Calculated properties

* Ga-Zn-O in the amorphous phase (Ga:Zn at. ratio 1:5), Zn atom (bonded to 4 O; to 5 O without the defect; 3.11 Å from the defect) at interstitial H (charge +1; as a hydroxyl; nearest metals Zn at 2.3 Å, Zn at 2.3 Å, Zn at 2.4 Å, Zn at 2.6 Å and Zn at 2.9 Å): LAK on r²SCAN geometries (remark: such values missed their lab check; a learned potential made the glass; the sign means little, as η is near 1) ⁶⁷Zn C_Q 9.6 MHz
* In-Ga-O in the amorphous phase (In:Ga at. ratio 2:1), O atom (of a hydroxyl; neighbours Ga at 1.99 Å (which has 5 O), Ga at 2.01 Å (6 O), In at 2.31 Å (6 O); H at 1.022 Å; 1.02 Å from the defect) at interstitial H (charge +1; as a hydroxyl; nearest metals Ga at 2.4 Å, Ga at 2.4 Å, Ga at 2.4 Å, In at 2.8 Å and In at 2.9 Å): LAK on r²SCAN geometries (remark: such values missed their lab check; a learned potential made the glass; the sign means little, as η is near 1) ¹⁷O C_Q -3.25 MHz, electric-field-gradient (EFG) asymmetry η 0.89
* ZnGaInO$_4$ in P2/m, nearest-neighbor $\mathrm{N_{O}}$–$\mathrm{W_{In}}$ pair, Ga and Zn ordered in rows, charge +1, spin 1/2, on the In site with 6 O at a mean 2.19 Å and the O site with 1 Ga and 3 In at a mean 2.15 Å, about Cs symmetry, nucleus: O with 1 W at 2.02 Å, 1 Zn at 2.04 Å and 2 In at 2.22 to 2.23 Å, 2.02 Å from the atom with the most spin, mean of 2 alike: r²SCAN on HSE06 geometries (remark: sensitive to the k-mesh; in a test radical the isotropic part was over 25% off the all-electron value) a$_{iso}$(¹⁷O) -9.54 MHz, uniaxial hyperfine constant b of the oxygen-17 nucleus (A∥ = a + 2b) -3.75 MHz
* Cl_O in amorphous In-Ga-Zn-O (In:Ga:Zn = 1:4:1), at an O site with original Ga–O bond lengths of 1.83, 1.92 and 2.15 Å: HSE06 (remark: a learned potential made the glass; not checked against measurements; one site in one model) Fermi level, counted upwards from the conduction band minimum, at which the ion takes two electrons and parts into a neutral O vacancy and a distant ion (charge +1) 0.44 eV
* SiC in F-43m, substitutional Fe on the Si site at the Si core of a Lomer dislocation, Burgers vector 1/2⟨110⟩, line along ⟨110⟩, glide plane (001), core structure: 5/7 ring, one defect per 12.3 Å of line: r2SCAN (remark: not checked against measurements; the crystal between the cell's cores is strongly sheared) ε(+1/0) − E$_{VBM}$,bulk at the core 0.41 eV, ε(0/-1) − E$_{VBM}$,bulk at the core 1.01 eV, charge transition level ε(+1/0) in the bulk, relative to the VBM 0.65 eV, charge transition level ε(0/-1) in the bulk, relative to the VBM 0.93 eV
* ordered Hf$_{0.5}$Zr$_{0.5}$O$_2$ in Pc, nearest-neighbor $\mathrm{Mg_{Hf}}$–$\mathrm{Ti_{Hf}}$ pair, ordered alloy, lowest-energy configuration for each charge state: DD-r²SCAN (remark: not checked against measurements) min eig(P$_{ij}$), elastic dipole tensor, q = -2, E$_F$ − E$_{VBM}$ = 0 (positive for expansion) -5.1 eV, intermediate principal value of the force dipole tensor (elastic dipole, positive for dilation of the crystal) in the -2 charge state, E$_F$ at the valence band top 0.3 eV, largest principal value of the elastic dipole tensor in charge state -2 with the Fermi level at the VBM (positive for lattice expansion) 1.1 eV
* reaction of Si(NH$_2$)$_2$(OH)-NHSiH$_3$ (Si3N4 cluster model) with NH$_2$OH reacting through its O, cleaving the Si-N bond in aqueous solution, associative pathway, 3 additional explicit waters, etchant concentration 1 mol/L: r²SCAN-D4/SMD//B3LYP-D4 (remark: this method missed its lab check; no saddle was found, so a constrained structure stands in for it) free-energy change at 25 °C on going from the separated reactants to the fourth transition state (in which Si–N breaks and H is transferred) 38.8 kJ mol⁻¹
* gaseous BrF, name: bromine monofluoride: binary-encounter-Bethe (BEB) theory on G0W0 levels//ωB97X-D3(BJ) (remark: not checked against measurements) Maxwellian-averaged ionization rate coefficient at an electron temperature of 2 eV 7.3e-17 m³/s, Maxwellian-averaged ionization rate coefficient at an electron temperature of 3 eV 7.2e-16 m³/s, Maxwellian-averaged ionization rate coefficient at an electron temperature of 5 eV 5.4e-15 m³/s, Maxwellian-averaged ionization rate coefficient at an electron temperature of 10 eV 3.1e-14 m³/s